DFT results

1. CaSn₂O₃ (Pnma, No. 62): HSE06, on the structure from r²SCAN+rVV10, of the electrons alone, at long wavelengths birefringence in HSE06 0.078, refractive index in HSE06 2.304
2. hexagonal YGaO₃ (P6₃cm, No. 185): HSE06, on the structure from r²SCAN, of the electrons alone, at long wavelengths birefringence in HSE06 0.004, refractive index in HSE06 1.924
3. Rb₂Pd₃S₄ (Fmmm, No. 69): HSE06, on the structure from r²SCAN+rVV10, of the electrons alone, at long wavelengths birefringence in HSE06 0.454, refractive index in HSE06 2.375
4. Ga₃AlSb₄ (P4̄3m, No. 215): HSE06, on the structure from r²SCAN+rVV10, of the electrons alone, at long wavelengths birefringence in HSE06 0.000, refractive index in HSE06 3.557
5. lead sulfide (Pnma, No. 62): HSE06, on the structure from r²SCAN+rVV10, of the electrons alone, at long wavelengths birefringence in HSE06 0.376, refractive index in HSE06 3.319 [expt.: PbS (Fm-3m): refractive index 3.88 (at 413.3 nm)]
6. cubic aluminum phosphide: HSE06, on the structure from r²SCAN, of the electrons alone, at long wavelengths birefringence in HSE06 0.000, refractive index in HSE06 2.686 [expt.: refractive index 3.03 (near the band gap wavelength)]
7. Gd₃CuO₆ (P1̄, No. 2): HSE06, on the structure from r²SCAN, of the electrons alone, at long wavelengths birefringence in HSE06 0.371, refractive index in HSE06 2.171
8. Ti(SeO₃)₂ (P2₁/c, No. 14): HSE06, on the structure from r²SCAN, of the electrons alone, at long wavelengths birefringence in HSE06 0.209, refractive index in HSE06 2.003